Rh (Fm3̄m, #225), interstitial carbon paired with off-centre substitutional fluorine on the rhodium site, 108-site supercell, 3.75 Å apart, sharing no host neighbours, C beside 6 Rh, F beside 3 Rh by r²SCAN -> relaxation volume change ΔV_rel on pairing -0.3 Å3, largest shift in position of any host atom 0.12 Å, Bader charge on C -0.57 e, shortest carbon-rhodium distance 1.98 Å, Bader charge on F -0.69 e, shortest fluorine-rhodium distance 2.33 Å
aqueous cleavage of the Ga-O bond of Ga(OH)2(H2O)-OZn(OH)(H2O)2 (a cluster model of an oxide of In, Ga, Zn or Sn, such as IGZO or ITO) by oxalic acid, 3 further explicit waters, etchant at 1 mol/L, an alternative to the lowest path found, a path on which the metal first binds the new group by r²SCAN-D4/SMD//B3LYP-D4 (remark: this method missed its lab check; rough, as a constrained structure stands in for a saddle; the metal has fewer neighbors than in many solids, so may react far more easily than its film; the metal may hold too few waters; ωB97M-V's barriers on metals are below measured ones; forms with a further bridge, which can be much lower, were left out) -> free energy of activation ΔG_act (25 °C, max. rise from reactants or any prior minimum) 62.0 kJ/mol
amorphous multicomponent oxide with In, Ga and Zn cations in a mole ratio of 2:1:1, In atom (neighbours O at 2.07, 2.14, 2.16 and 2.20 Å; H at 1.80 Å; nearest metal Ga at 3.03 Å; 1.8 Å from the defect) at an O vacancy holding two H (charge 0; as two H on metals; the missing O was bonded to 3 In; nearest metals In at 1.9 Å, In at 2.1 Å, In at 2.3 Å, In at 3.1 Å and Ga at 3.4 Å) by r²SCAN (remark: not checked against measurements; a learned potential made the glass; with the core hole its sign may differ) -> initial-state indium 1s core-electron binding energy minus its mean value in the film without defects 0.42 eV, defect-induced initial-state shift in the In 1s binding energy of the same atom 0.38 eV
amorphous In-Ga-Zn oxide (In:Ga:Zn = 3:1:1), O atom (bonded to 1 In, 1 Ga and 1 Zn at 1.84 to 2.12 Å), defect-free, quenched sample 6 by r²SCAN (remark: such values missed their lab check; a learned potential made the glass) -> ¹⁷O quadrupolar coupling constant C_Q 4.57 MHz, EFG asymmetry parameter η 0.79
gas-phase transition state leading from WCl₅ and cyclic OSiH₂OSiH₂OSiH₂OSiH₂ to W(OSiH₂OSiH₂OSiH₂OSiH₂Cl)Cl₄, doublet path; second reactant: a molecular model of a siloxane ring of four Si; surface modeled: silica by ωB97X-V -> abs(ν_imag) 171 1/cm, net Hirshfeld charge on the first reactant moiety 0.03 e, net unpaired spin population on the atoms from the first reactant 0.99
WO₃ (P2₁/c, #14), Au at an interstitial site by r²SCAN (remark: a lower state may be missing; the spin is unsure; this charge state isn't settled) -> m_loc(Au), q = +4, PAW-sphere projection 0.33 μ_B
ZnF2(110), ligand transfer F* + Si(CH3)3(NMe2) → NMe2* + SiF(CH3)3, which hands NMe2 to a top Zn atom (originally bonded to 5 F), 1.65 nm² cell by HSE06-D3(BJ)//r²SCAN+rVV10 (remark: r2SCAN+rVV10 missed its lab check on barriers; a lower path may exist) -> activation energy from the adsorbed state 1.46 eV, energy of the transition state relative to the isolated reactants 0.00 eV, energy barrier of the back reaction from the adsorbed products 0.36 eV, overall energy barrier, desorption included (largest energy rise from any state to any later state) 1.62 eV
amorphous HfO₂ with 6.7 OH groups/nm², surface O atom (bonded to H and Hf, and to Hf of the adsorbate; 0.1 Å above the adsorbate-free surface's top heavy atom) beside reacted Hf(NEtMe)4 (turned into C12H33HfN4 (with H from the slab, on O)), coverage 0.42 per nm² by r²SCAN ΔSCF on r²SCAN+rVV10 geometries (remark: its lab check passed, but had no case like this; one small patch, and a learned potential made the glass; other products may be lower) -> E_B(O 1s) (adsorbate-free surface E_vac = 0, calibrated to one experimental line) 536.08 eV, O 1s BE shift from the substrate signal 1.73 eV, initial-state part of BE(O 1s) − BE(substrate O 1s) 0.70 eV, final-state contribution to the O 1s core-level shift relative to the substrate peak 1.03 eV
4-layer GaS with AbbA BccB CbbC AccA stacking, sites lettered from the bottom, anions in capitals by LDA (remark: not checked against measurements) -> interplanar spacing across the van der Waals gap between layers 1 and 2 from the bottom 3.015 Å, interplanar spacing across the van der Waals gap between layers 2 and 3 from the bottom 3.059 Å, interplanar spacing across the van der Waals gap between layers 3 and 4 from the bottom 3.015 Å
AlCo (Pm3̄m, #221), randomly distributed O interstitials, 2.8 per 100 lattice sites, begun with parallel moments by LDA on PBEsol geometries (remark: the interstitials may not be on their most stable site) -> density of states at the Fermi level 0.40 states/(eV atom)
gaseous Pt(CO)3(py), name: tricarbonyl(pyridine)platinum by ωB97M-V without VV10//ωB97X-D3(BJ) -> net dipole moment 5.84 D
bilayer of GaSe-type GaInS2 (S-In-Ga-S from the bottom) on HfSe2 in AbC AbbA stacking, sites lettered from the bottom, anions in capitals, strained to a common lattice by r²SCAN+rVV10 (remark: not checked against measurements) -> interlayer distance between facing atomic planes 3.081 Å, change in electrostatic potential from the bottom vacuum to the top vacuum 380.0 mV, interlayer shear mode of rigid layers 14.8 1/cm, rigid-layer LBM frequency 27.2 1/cm, interlayer electron transfer (bottom to top) 0.61 ×10¹² cm⁻²